Calculated properties

1. baddeleyite (zirconia), Ga–N defect pair (GaZr–NO), charge +1, spin 1/2, on the O site with 3 Zr at a mean 2.09 Å, about C1 symmetry, nucleus: Zr with 7 O at 2.01 to 2.38 Å and 1 N at 2.95 Å, 2.95 Å from the atom with the most spin: DD-PBE0 on HSE06 geometries (remark: this charge is never the stable one; the isotropic part is numerically unsure by about 3 MHz; the isotropic part lacks core polarization) isotropic ⁹¹Zr HFCC -4.74 MHz
2. HZO [Pc], F–Si defect pair (FO–SiHf), polar orthorhombic phase, Hf and Zr in alternate (001) planes, charge 0, spin 1/2, on the O site with 2 Hf and 1 Zr at a mean 2.11 Å, about C1 symmetry, nucleus: Zr with 7 O at 2.10 to 2.29 Å, 3.3 Å from the atom with the most spin: PBEsol on HSE06 geometries (remark: this charge is never the stable one; the isotropic part is numerically unsure by about 3 MHz; the isotropic part lacks core polarization) isotropic ⁹¹Zr HFCC -6.89 MHz